DFT results

thermal ALD of Al3Ti on Al-terminated Al3Ti(110) from Ti(CH3)2Cp2, then Al(CH3)3, doses: 10 Pa for 2 s then 100 Pa for 10 s, with 5 s purges
functional: a mean-field microkinetic model on RPBE//rev-vdW-DF2 (worse than guessing on published processes)
remark: this model missed its lab check; the model has no sink for the precursor's carbon, so any that stays limits growth; saturation is unsure, as dense layers rebuild the surface; no growth of Al3Ti, with solid C favoured; that may be false, as this functional puts deposition too far uphill; the co-reactant alone keeps depositing its own metal; not yet steady
net growth per cycle of aluminum at a deposition temperature of 300 °C: 0.44 atoms/nm²
net growth per cycle of titanium at a deposition temperature of 300 °C: 0.00 atoms/nm²

Pca2₁ Hf<sub>0.5</sub>Zr<sub>0.5</sub>O<sub>2</sub> with 12.5% Ga on cation sites, compensated by vacancies on 3.12% of O sites, relaxed lattice parameters and positions (zero stress), one Hf<sub>14</sub>Zr<sub>14</sub>Ga<sub>4</sub>O<sub>62</sub> SQS, no configurational averaging
functional: DFT (LDA)
remark: not checked against measurements
unit-cell edge length a: 5.192 angstrom
b-axis length: 4.975 angstrom
cell length c: 5.014 angstrom

diamond cubic Si (Fd-3m), Mg<sub>Si</sub>, charge state -2
functional: PBEsol (partly with r2SCAN force constants) + T-matrix
remark: not checked against measurements
phonon-scattering resonance frequency f<sub>res</sub>: 2.4 THz

the gas-phase dissociative ionization e⁻ + C2HCl3 → CCl2CH⁺ (rearranged) + Cl + 2 e⁻, parent molecule: trichloroethylene
functional: B2GP-PLYP-D3(BJ)//ωB97X-D3(BJ)
remark: this method's mean absolute error is over its lab check's limit
thermodynamic energy threshold E<sub>thr</sub> at 0 K: 12.38 eV

tetragonal (P42/nmc) HfO2 with In on 6.25% of the cation sites and compensating vacancies on 1.56% of the O sites, clamped to the polar phase's (001) plane at -2% biaxial strain, in its own lowest orientation, one quasi-random Hf30In2O63 cell
functional: HSE06 on r2SCAN+rVV10 geometries
remark: not checked against measurements; the tetragonal cell is distorted, and is tetragonal only on average
computed energy band gap (counting any defect levels): 5.2 eV

otherwise H-passivated Si(001)-2×1 surface, reaction SiCl3* + H* → SiCl2* + HCl(g) (elimination from an adsorbed fragment; the group's Cl leaves with the other site's H, and its Si atom bonds to that site) at neighbouring atoms of two dimers in one row (Ge-SiCl3 and Ge-H), A = 2.36 nm² per surface cell
functional: transition-state theory on HSE06-D3(BJ)//r2SCAN+rVV10
remark: not checked against measurements
log10 of the rate constant in s⁻¹ at 400 °C: -7.7
log10 of the rate constant in s⁻¹ at 600 °C: -2.7
log10 of the rate constant in s⁻¹ at 800 °C: 0.4
log10 of the rate constant in s⁻¹ at 1000 °C: 2.5

gas-phase reaction Ti(OEt)4 + H2O → Ti(OH)(OEt)3 + EtOH
functional: ωB97M-V//PBE0-D3(BJ)
remark: not checked against measurements
ΔH<sub>rxn</sub> at 298 K: 8.2 kJ mol⁻¹
reaction free energy at 298 K and 1 bar: 3 kJ mol⁻¹
reaction free energy at 500 K and 1 bar: -4 kJ mol⁻¹
reaction free energy at 700 K and 1 bar: -11 kJ mol⁻¹

surface reaction N<sub>2</sub>(ads) → 2 N(ads) on Si-terminated IrSi(011) (lattice constants b < a < c)
functional: optB88-vdW//rev-vdW-DF2
remark: the same calculation in rev-vdW-DF2 missed its lab check; a much lower path may exist
transition-state energy relative to the adsorbed reactant: 3.10 eV
transition-state energy referenced to the vapour-phase reactant: 2.96 eV